fluorinated Y<sub>2</sub>O<sub>3</sub>(111) surface of the bixbyite phase at a F coverage of 3.1 nm⁻², ligand transfer F* + Al(CH3)3 → CH3* + AlF(CH3)2, which hands CH3 to a top Y atom (originally bonded to 3 O and 3 F), periodic surface cell, 1.94 nm² in area; r2SCAN+rVV10; change in zero-point energy from the separated reactants to the separated products -0.03 eV
amorphous ZnSnO3, reaction Sn-O + H2O → Sn-OH + H-O of one molecule with one Sn-O bond, at one 2.03 Å bond picked as typical, with the attacked Sn bonded to 6 O, and the leaving O to 1 Zn and 2 Sn at angles of 106° and 128° to the bond; r2SCAN+rVV10 (remark: a learned potential made the glass; other bonds change too; the molecule falls apart with no barrier; the attacked bond doesn't fully break); ZPE correction to the reaction energy (from the gas-phase molecule and pristine glass) 0.12 eV
amorphous Si<sub>2</sub>N<sub>2</sub>O with NH<sub>2</sub>, OH and NH surface densities of 1.7, 3.4 and 3.4 nm⁻², respectively, etch step (*N)(*O)2SiF + HCl(g) → (*N)(*O)SiClF + *OH (HCl breaking the Si-O back bond), Si site, starting neighbours F 1.59 Å, O 1.62 Å, O 1.62 Å, N 1.70 Å, the 1.62 Å bond breaks, 1.18 nm² surface cell; r2SCAN+rVV10 (remark: its edge-sharing tetrahedra may be unusually reactive; one patch of a glass that a learned potential made; one site of one small amorphous model; the surface is metastable, as it has a lower form); ΔZPE of reaction, from isolated reactants to product 0.12 eV
β-Si<sub>3</sub>N<sub>4</sub>(0001) with 6.0 × 10^14 cm⁻² NH<sub>2</sub> and 6.0 × 10^14 cm⁻² NH, etch step (*N)2(*NH)Si(NH2) + HF(g) + HF(g) → (*N)(*NH)SiF(NH2) + *NH + HF(g) (HF breaking the Si-N back bond (to *N), with a second HF as the proton's relay), periodic surface cell, 1.50 nm² in area; r2SCAN+rVV10; change in zero-point energy from the separated reactants to the separated products 0.16 eV
Si(100)-(2×1) passivated with one F per dimer atom (two per dimer), etch step (*Si)2CF2 + F(g) → (*Si)CF3 + *Si• (F• breaking the C-Si back bond, from the C side; once the site has reacted with 1 F2; C in place of the reacting Si atom), periodic surface cell, 1.18 nm² in area; r2SCAN+rVV10 (remark: its electronic state is in doubt); ΔZPE of reaction (separated reactants → product) 0.10 eV
glassy In<sub>2</sub>O<sub>3</sub>, reaction In-O + HCl → In-Cl + H-O of one molecule with one In-O bond, at one 2.02 Å bond selected for low product energy, attacked In coordinated by 5 O, leaving O by 3 In, In–O–In angles of 91° and 119° to the breaking bond; r2SCAN+rVV10 (remark: a learned potential made the glass; other bonds change too; the molecule falls apart with no barrier; the attacked bond doesn't fully break); ZPE correction to the reaction energy (from the gas-phase molecule and pristine glass) 0.17 eV
bare anatase TiO<sub>2</sub>(001) surface, etch step ClF3(g) → ClF (near the surface, with no covalent bond to it) + 2 F (each on 1 Ti), with the surface's O-O formed, and Ti-O parted (ClF3 breaking its Cl-F bond), periodic surface cell, 1.28 nm² in area; r2SCAN+rVV10 (remark: other bonds change too; the surface is metastable, as it has a lower form); ΔZPE of reaction (separated reactants → product) 0.01 eV
(10-14) MgCl<sub>2</sub>, ligand transfer Cl* + Zn(C2H5)2 → C2H5* + ZnCl(C2H5), which hands C2H5 to a top Mg atom (originally bonded to 5 Cl), periodic surface cell, 1.56 nm² in area; r2SCAN+rVV10 (remark: the product has a lower form); change in zero-point energy from the separated reactants to the separated products -0.03 eV
glassy Ta<sub>3</sub>N<sub>5</sub>, reaction Ta-N + HBr → Ta-Br + H-N of one molecule with one Ta-N bond, for one 1.93 Å Ta–N bond chosen for its low-energy transition state, attacked Ta coordinated by 6 N, leaving N by 2 Ta, Ta–N–Ta angle 145°; r2SCAN+rVV10 (remark: a learned potential made the glass; other bonds change too; the molecule falls apart with no barrier; the attacked bond doesn't fully break); ZPE correction to the reaction energy (from the gas-phase molecule and pristine glass) 0.17 eV
otherwise uncovered AlN(10-10), reaction GaCl2* → GaCl* + Cl* (decomposition of an adsorbed fragment; the group's Cl moves to a surface Al atom that is three or more bonds from its site, and its Ga atom bonds to a surface N atom that is two bonds from its site) at two bonded surface atoms (Al-H and N-GaCl2), simulation box cross-sectional area: 1.23 nm2; r2SCAN+rVV10 (remark: the initial surface has a lower form; the surface rearranged as it relaxed); zero-point correction to the reaction energy -0.02 eV
Si0.5Ge0.5(100)-(2×1), with one F on each dimer atom, etch step (*GeF)(*Si)2SiF + F2(g) → (*Si)2SiF2 + *GeF2 (F2 breaking the Si-Ge dimer bond), at the Si that starts bonded to F at 1.59, Si at 2.35, Si at 2.35 and Ge at 2.47 Å, whose 2.47 Å bond breaks, 1.22 nm² cell; r2SCAN+rVV10 (remark: one random arrangement of the alloy); ΔZPE of reaction, from isolated reactants to product 0.07 eV
hydroxylated β-Ga2O3(010), with 5.8 terminal OH and 5.8 bridging OH per nm², reaction O-GaEt2* + O → O-GaEt(CH2CH2)* + OH (hydrogen abstraction by a radical; following O-H* + GaEt3 → O-GaEt2* + C2H6; the grafted Ga is bonded to one O and one OH of the surface), 1.37 nm² cell; r2SCAN+rVV10; zero-point correction to ΔE<sub>rxn</sub>, from the separated reactants to the separated products -0.12 eV
Ta(110) with a terrace Cl coverage of 0.8 nm⁻², etch step *Ta + *Cl → TaCl(g) (the Ta is an adatom, and takes Cl from the terrace), periodic surface cell, 1.23 nm² in area; r2SCAN+rVV10 (remark: the open-shell product is less sure); ZPE correction to ΔE<sub>r</sub> to the separated products -0.05 eV
Ge(001)-(2×1):H surface, apart from the reacting sites, reaction Ge2H6(g) → GeH3* + GeH3* (dissociative adsorption; GeH3 goes to the B atom and GeH3 to the Ge atom) at the two atoms of one dimer (bare Ge and bare B), slab model with a 2.56 nm² lateral cell; r2SCAN+rVV10 (remark: other bonds change too; the product isn't quite the equation's); ΔZPE of reaction (separated reactants → product) 0.00 eV
bare In0.5Ga0.5As(110), etch step (*AsH)(*Br)2GaBr → the surface without it + GaBr3(g) (GaBr3 leaving; once the site has reacted with 3 HBr), 1.46 nm² cell; r2SCAN+rVV10 (remark: the alloy is an ordered stand-in); ZPE correction to ΔE<sub>r</sub> to the separated products -0.03 eV
hexagonal La<sub>2</sub>O<sub>3</sub>, clean (0001) surface, etch step HF(g) → F (on 1 La) + H (on 1 O) (HF splitting its H-F bond, starting over La and O), simulation box with 1.20 nm² in-plane area; r2SCAN+rVV10; ΔZPE of reaction, from isolated reactants to product 0.10 eV
α-cristobalite SiO2(101) with 4.9 single silanols per nm², reaction O-H* + O-Mg(C5H5)* → (O)2Mg* + CpH (later ligand exchange; following O-H* + MgCp2 → O-Mg(C5H5)* + CpH; the grafted Mg is bonded to one O and one OH of the surface), 1.63 nm² cell; r2SCAN+rVV10 (remark: may be largely strain); ZPE correction to the reaction energy, to the separated products -0.04 eV
Ge(111) with a monolayer of H (one on each outermost Ge atom), etch step (*Ge)GeCl3 + Cl2(g) → *GeCl + GeCl4(g) (Cl2 breaking the last Ge-Ge back bond; once the site has reacted with 2 HCl), simulation box with 1.25 nm² in-plane area; r2SCAN+rVV10 (remark: may include the relief of strain in an etched pit); change in zero-point energy from isolated reactants to isolated products 0.02 eV
α-AlF<sub>3</sub>(01-12), five-coordinated site, ligand transfer F* + SiBr4 → Br* + SiFBr3, which hands Br to a top Al atom (originally bonded to 5 F), periodic surface cell, 1.92 nm² in area; r2SCAN+rVV10 (remark: the ligand ends on another atom); change in zero-point energy from the separated reactants to the separated products 0.00 eV
ZnF2(110) with one added ZnF2 unit, ligand transfer F* + AlCl(CH3)2 → Cl* + AlF(CH3)2, which hands Cl to the added Zn atom (originally bonded to 5 F), 1.65 nm² cell; r2SCAN+rVV10 (remark: the product has a lower form); change in zero-point energy from the separated reactants to the separated products -0.02 eV